Simulation summary

low-temperature tetragonal Pr2NiO4 / r2SCAN+U shifted to the HSE06 gap (remark: 4f levels left out) / photon energy at which the direct absorption coefficient reaches 1 μm⁻¹ 4.41 eV / calculated excess of the optical onset over the energy gap 1.10 eV / photon energy at which the direct absorption coefficient reaches 10 μm⁻¹ 5.25 eV / optical absorption coefficient for vertical transitions at a wavelength of 589 nm 0.00 per μm / η_max of an ideal 0.5 μm thick solar cell (direct transitions only) 0.0 %
Na2PbUF8 in Pmmm, No. 47 / r2SCAN+U shifted to the HSE06 gap / photon energy at which the direct absorption coefficient reaches 1 μm⁻¹ 4.81 eV / calculated excess of the optical onset over the energy gap 1.21 eV / photon energy at which the direct absorption coefficient reaches 10 μm⁻¹ 7.22 eV / optical absorption coefficient for vertical transitions at a wavelength of 589 nm 0.00 per μm / η_max of an ideal 0.5 μm thick solar cell (direct transitions only) 0.0 %
lead aluminate in Ama2, No. 40 / r2SCAN shifted to the HSE06 gap / photon energy at which the direct absorption coefficient reaches 1 μm⁻¹ 5.27 eV / calculated excess of the optical onset over the energy gap 0.01 eV / photon energy at which the direct absorption coefficient reaches 10 μm⁻¹ 5.59 eV / optical absorption coefficient for vertical transitions at a wavelength of 589 nm 0.00 per μm / η_max of an ideal 0.5 μm thick solar cell (direct transitions only) 0.0 %
KNaTeBr6 in P312, No. 149 / r2SCAN shifted to the HSE06 gap+SOC / photon energy at which the direct absorption coefficient reaches 1 μm⁻¹ 2.89 eV / calculated excess of the optical onset over the energy gap 0.04 eV / photon energy at which the direct absorption coefficient reaches 10 μm⁻¹ 2.97 eV / optical absorption coefficient for vertical transitions at a wavelength of 589 nm 0.00 per μm / η_max of an ideal 0.5 μm thick solar cell (direct transitions only) 5.9 %
Tl2CuCdF6 in I4/mmm / r2SCAN shifted to the HSE06 gap / photon energy at which the direct absorption coefficient reaches 1 μm⁻¹ 4.26 eV / calculated excess of the optical onset over the energy gap 0.00 eV / photon energy at which the direct absorption coefficient reaches 10 μm⁻¹ 5.43 eV / optical absorption coefficient for vertical transitions at a wavelength of 589 nm 0.00 per μm / η_max of an ideal 0.5 μm thick solar cell (direct transitions only) 0.0 %
Ca3In2Br8 in C2/m / r2SCAN+rVV10 shifted to the HSE06 gap / photon energy at which the direct absorption coefficient reaches 1 μm⁻¹ 4.29 eV / calculated excess of the optical onset over the energy gap 0.06 eV / photon energy at which the direct absorption coefficient reaches 10 μm⁻¹ 4.45 eV / optical absorption coefficient for vertical transitions at a wavelength of 589 nm 0.00 per μm / η_max of an ideal 0.5 μm thick solar cell (direct transitions only) 0.0 %
CsNaSeCl6 in P312, No. 149 / r2SCAN+rVV10 shifted to the HSE06 gap / photon energy at which the direct absorption coefficient reaches 1 μm⁻¹ 4.04 eV / calculated excess of the optical onset over the energy gap 0.11 eV / photon energy at which the direct absorption coefficient reaches 10 μm⁻¹ 4.04 eV / optical absorption coefficient for vertical transitions at a wavelength of 589 nm 0.00 per μm / η_max of an ideal 0.5 μm thick solar cell (direct transitions only) 0.0 %
Cs2HgI2F2 in I4/mmm, No. 139 / r2SCAN+rVV10 shifted to the HSE06 gap / photon energy at which the direct absorption coefficient reaches 1 μm⁻¹ 3.47 eV / calculated excess of the optical onset over the energy gap 0.33 eV / photon energy at which the direct absorption coefficient reaches 10 μm⁻¹ 4.15 eV / optical absorption coefficient for vertical transitions at a wavelength of 589 nm 0.00 per μm / η_max of an ideal 0.5 μm thick solar cell (direct transitions only) 1.5 %
TlPu(CO3)2 in C2/c, No. 15 / r2SCAN shifted to the HSE06 gap / photon energy at which the direct absorption coefficient reaches 1 μm⁻¹ 3.61 eV / calculated excess of the optical onset over the energy gap 0.01 eV / photon energy at which the direct absorption coefficient reaches 10 μm⁻¹ 5.63 eV / optical absorption coefficient for vertical transitions at a wavelength of 589 nm 0.00 per μm / η_max of an ideal 0.5 μm thick solar cell (direct transitions only) 0.5 %
C7H11LaN10O6 in I212121 / r2SCAN+rVV10 shifted to the HSE06 gap / photon energy at which the direct absorption coefficient reaches 1 μm⁻¹ 4.79 eV / calculated excess of the optical onset over the energy gap 0.09 eV / photon energy at which the direct absorption coefficient reaches 10 μm⁻¹ 4.86 eV / optical absorption coefficient for vertical transitions at a wavelength of 589 nm 0.00 per μm / η_max of an ideal 0.5 μm thick solar cell (direct transitions only) 0.0 %
Dy2ZnS4 in Pnma / r2SCAN shifted to the HSE06 gap (remark: 4f levels left out) / photon energy at which the direct absorption coefficient reaches 1 μm⁻¹ 3.76 eV / calculated excess of the optical onset over the energy gap 0.44 eV / photon energy at which the direct absorption coefficient reaches 10 μm⁻¹ 4.16 eV / optical absorption coefficient for vertical transitions at a wavelength of 589 nm 0.00 per μm / η_max of an ideal 0.5 μm thick solar cell (direct transitions only) 0.7 %
V(SO4)F in P-1, No. 2 / r2SCAN+U shifted to the HSE06 gap / photon energy at which the direct absorption coefficient reaches 1 μm⁻¹ 3.31 eV / calculated excess of the optical onset over the energy gap 0.33 eV / photon energy at which the direct absorption coefficient reaches 10 μm⁻¹ 3.60 eV / optical absorption coefficient for vertical transitions at a wavelength of 589 nm 0.00 per μm / η_max of an ideal 0.5 μm thick solar cell (direct transitions only) 2.2 %
Cs2Hg2I4Br2·H2O in Pc, No. 7 / r2SCAN+rVV10 shifted to the HSE06 gap / photon energy at which the direct absorption coefficient reaches 1 μm⁻¹ 2.95 eV / calculated excess of the optical onset over the energy gap 0.11 eV / photon energy at which the direct absorption coefficient reaches 10 μm⁻¹ 3.49 eV / optical absorption coefficient for vertical transitions at a wavelength of 589 nm 0.00 per μm / η_max of an ideal 0.5 μm thick solar cell (direct transitions only) 5.1 %
rubidium tetrachloroferrate(III) in Pnma, No. 62 / r2SCAN+U+rVV10 shifted to the HSE06 gap / photon energy at which the direct absorption coefficient reaches 1 μm⁻¹ 3.77 eV / calculated excess of the optical onset over the energy gap 0.07 eV / photon energy at which the direct absorption coefficient reaches 10 μm⁻¹ 3.91 eV / optical absorption coefficient for vertical transitions at a wavelength of 589 nm 0.00 per μm / η_max of an ideal 0.5 μm thick solar cell (direct transitions only) 0.4 %
RbMgInF6 in Imma, No. 74 / r2SCAN shifted to the HSE06 gap / photon energy at which the direct absorption coefficient reaches 1 μm⁻¹ 7.30 eV / calculated excess of the optical onset over the energy gap 0.40 eV / photon energy at which the direct absorption coefficient reaches 10 μm⁻¹ 8.15 eV / optical absorption coefficient for vertical transitions at a wavelength of 589 nm 0.00 per μm / η_max of an ideal 0.5 μm thick solar cell (direct transitions only) 0.0 %
Ba3Tm2O5F2 in I4/mmm, No. 139 / r2SCAN shifted to the HSE06 gap (remark: 4f levels left out) / photon energy at which the direct absorption coefficient reaches 1 μm⁻¹ 5.44 eV / calculated excess of the optical onset over the energy gap 0.18 eV / photon energy at which the direct absorption coefficient reaches 10 μm⁻¹ 6.40 eV / optical absorption coefficient for vertical transitions at a wavelength of 589 nm 0.00 per μm / η_max of an ideal 0.5 μm thick solar cell (direct transitions only) 0.0 %
C5H16Cl2MgO9P2 in P-1 / r2SCAN+rVV10 shifted to the HSE06 gap / photon energy at which the direct absorption coefficient reaches 1 μm⁻¹ 6.66 eV / calculated excess of the optical onset over the energy gap 0.40 eV / photon energy at which the direct absorption coefficient reaches 10 μm⁻¹ 7.32 eV / optical absorption coefficient for vertical transitions at a wavelength of 589 nm 0.00 per μm / η_max of an ideal 0.5 μm thick solar cell (direct transitions only) 0.0 %
low-temperature clinopyroxene LiVSi2O6 / r2SCAN+U shifted to the HSE06 gap / photon energy at which the direct absorption coefficient reaches 1 μm⁻¹ 3.53 eV / calculated excess of the optical onset over the energy gap 0.13 eV / photon energy at which the direct absorption coefficient reaches 10 μm⁻¹ 5.60 eV / optical absorption coefficient for vertical transitions at a wavelength of 589 nm 0.00 per μm / η_max of an ideal 0.5 μm thick solar cell (direct transitions only) 0.5 %
Sr2YCu2FeO7 in Ima2 / r2SCAN+U shifted to the HSE06 gap / photon energy at which the direct absorption coefficient reaches 1 μm⁻¹ 3.18 eV / calculated excess of the optical onset over the energy gap 0.37 eV / photon energy at which the direct absorption coefficient reaches 10 μm⁻¹ 3.24 eV / optical absorption coefficient for vertical transitions at a wavelength of 589 nm 0.00 per μm / η_max of an ideal 0.5 μm thick solar cell (direct transitions only) 2.6 %
La3FeO6 in Cmc2_1, No. 36 / r2SCAN+U shifted to the HSE06 gap / photon energy at which the direct absorption coefficient reaches 1 μm⁻¹ 4.86 eV / calculated excess of the optical onset over the energy gap 0.56 eV / photon energy at which the direct absorption coefficient reaches 10 μm⁻¹ 5.00 eV / optical absorption coefficient for vertical transitions at a wavelength of 589 nm 0.00 per μm / η_max of an ideal 0.5 μm thick solar cell (direct transitions only) 0.0 %
SrVO3 in P-1, No. 2 / r2SCAN+U shifted to the HSE06 gap / photon energy at which the direct absorption coefficient reaches 1 μm⁻¹ 3.34 eV / calculated excess of the optical onset over the energy gap 0.08 eV / photon energy at which the direct absorption coefficient reaches 10 μm⁻¹ 5.36 eV / optical absorption coefficient for vertical transitions at a wavelength of 589 nm 0.00 per μm / η_max of an ideal 0.5 μm thick solar cell (direct transitions only) 1.7 %
CsBBr4 in Cmcm, No. 63 / r2SCAN+rVV10 shifted to the HSE06 gap / photon energy at which the direct absorption coefficient reaches 1 μm⁻¹ 6.20 eV / calculated excess of the optical onset over the energy gap 0.26 eV / photon energy at which the direct absorption coefficient reaches 10 μm⁻¹ 6.72 eV / optical absorption coefficient for vertical transitions at a wavelength of 589 nm 0.00 per μm / η_max of an ideal 0.5 μm thick solar cell (direct transitions only) 0.0 %
Ag3B5O9 in P2_12_12_1, No. 19 / r2SCAN shifted to the HSE06 gap / photon energy at which the direct absorption coefficient reaches 1 μm⁻¹ 3.70 eV / calculated excess of the optical onset over the energy gap 0.45 eV / photon energy at which the direct absorption coefficient reaches 10 μm⁻¹ 4.44 eV / optical absorption coefficient for vertical transitions at a wavelength of 589 nm 0.00 per μm / η_max of an ideal 0.5 μm thick solar cell (direct transitions only) 0.9 %
ordered Ba0.8Ca0.2ZrO3 in Cmmm, No. 65 / r2SCAN shifted to the HSE06 gap / photon energy at which the direct absorption coefficient reaches 1 μm⁻¹ 5.02 eV / calculated excess of the optical onset over the energy gap 0.33 eV / photon energy at which the direct absorption coefficient reaches 10 μm⁻¹ 5.57 eV / optical absorption coefficient for vertical transitions at a wavelength of 589 nm 0.00 per μm / η_max of an ideal 0.5 μm thick solar cell (direct transitions only) 0.0 %
barium gadolinium tantalate in C2/m, No. 12 / r2SCAN shifted to the HSE06 gap / photon energy at which the direct absorption coefficient reaches 1 μm⁻¹ 5.12 eV / calculated excess of the optical onset over the energy gap 0.11 eV / photon energy at which the direct absorption coefficient reaches 10 μm⁻¹ 5.81 eV / optical absorption coefficient for vertical transitions at a wavelength of 589 nm 0.00 per μm / η_max of an ideal 0.5 μm thick solar cell (direct transitions only) 0.0 %
SnGe2O6 in C2/c, No. 15 / r2SCAN shifted to the HSE06 gap / photon energy at which the direct absorption coefficient reaches 1 μm⁻¹ 4.57 eV / calculated excess of the optical onset over the energy gap 0.35 eV / photon energy at which the direct absorption coefficient reaches 10 μm⁻¹ 5.47 eV / optical absorption coefficient for vertical transitions at a wavelength of 589 nm 0.00 per μm / η_max of an ideal 0.5 μm thick solar cell (direct transitions only) 0.0 %
Sm2(C4O4)3·4H2O in P2_1/c, No. 14 / r2SCAN+rVV10 shifted to the HSE06 gap (remark: 4f levels left out) / photon energy at which the direct absorption coefficient reaches 1 μm⁻¹ 4.17 eV / calculated excess of the optical onset over the energy gap 0.15 eV / photon energy at which the direct absorption coefficient reaches 10 μm⁻¹ 4.43 eV / optical absorption coefficient for vertical transitions at a wavelength of 589 nm 0.00 per μm / η_max of an ideal 0.5 μm thick solar cell (direct transitions only) 0.0 %
C10H10Br6N2O2U in P-1, No. 2 / r2SCAN+rVV10 shifted to the HSE06 gap / photon energy at which the direct absorption coefficient reaches 1 μm⁻¹ 3.83 eV / calculated excess of the optical onset over the energy gap 0.18 eV / photon energy at which the direct absorption coefficient reaches 10 μm⁻¹ 3.88 eV / optical absorption coefficient for vertical transitions at a wavelength of 589 nm 0.00 per μm / η_max of an ideal 0.5 μm thick solar cell (direct transitions only) 0.3 %
MnFe2Sb2(PO4)6 in R-3, No. 148 / r2SCAN+U shifted to the HSE06 gap / photon energy at which the direct absorption coefficient reaches 1 μm⁻¹ 4.05 eV / calculated excess of the optical onset over the energy gap 0.07 eV / photon energy at which the direct absorption coefficient reaches 10 μm⁻¹ 4.46 eV / optical absorption coefficient for vertical transitions at a wavelength of 589 nm 0.00 per μm / η_max of an ideal 0.5 μm thick solar cell (direct transitions only) 0.0 %
CsK2V3F12 in P-1, No. 2 / r2SCAN+U shifted to the HSE06 gap / photon energy at which the direct absorption coefficient reaches 1 μm⁻¹ 3.33 eV / calculated excess of the optical onset over the energy gap 0.01 eV / photon energy at which the direct absorption coefficient reaches 10 μm⁻¹ 3.51 eV / optical absorption coefficient for vertical transitions at a wavelength of 589 nm 0.00 per μm / η_max of an ideal 0.5 μm thick solar cell (direct transitions only) 1.7 %
LiPdGaF6 in P-31c, No. 163 / r2SCAN shifted to the HSE06 gap / photon energy at which the direct absorption coefficient reaches 1 μm⁻¹ 4.40 eV / calculated excess of the optical onset over the energy gap 0.01 eV / photon energy at which the direct absorption coefficient reaches 10 μm⁻¹ 4.40 eV / optical absorption coefficient for vertical transitions at a wavelength of 589 nm 0.00 per μm / η_max of an ideal 0.5 μm thick solar cell (direct transitions only) 0.0 %
RbNp2F7 in Cmmm / r2SCAN shifted to the HSE06 gap / photon energy at which the direct absorption coefficient reaches 1 μm⁻¹ 3.25 eV / calculated excess of the optical onset over the energy gap 0.49 eV / photon energy at which the direct absorption coefficient reaches 10 μm⁻¹ 5.03 eV / optical absorption coefficient for vertical transitions at a wavelength of 589 nm 0.00 per μm / η_max of an ideal 0.5 μm thick solar cell (direct transitions only) 2.3 %